Simulation summary

We ran DFT (r2SCAN) on Ba2RhIr3Sb4 [No. 115] and found that its electronic DOS at the Fermi energy is 0.48 per eV per atom. We ran DFT (r2SCAN) on MgZrRh2 [No. 123] and found that its electronic DOS at the Fermi energy is 0.30 per eV per atom. When Pd6Bi2P [No. 225] is calculated with DFT (r2SCAN), the electronic DOS at the Fermi energy is 0.26 per eV per atom. When BaMgInSn2 [I-4m2] is calculated with DFT (r2SCAN), the electronic DOS at the Fermi energy is 0.37 per eV per atom. When Cu8Zn2Al [No. 12] is calculated with DFT (r2SCAN), the electronic DOS at the Fermi energy is 0.27 per eV per atom. When CrW3S8 [No. 187] is calculated with r2SCAN+rVV10, the electronic DOS at the Fermi energy is 0.084 per eV per atom. When La8Sn3Te4S [No. 166] is calculated with r2SCAN+rVV10, the electronic DOS at the Fermi energy is 0.34 per eV per atom. We ran DFT (r2SCAN) on Sr2AuZn3Sn4 [P-4m2] and found that its electronic DOS at the Fermi energy is 0.27 per eV per atom.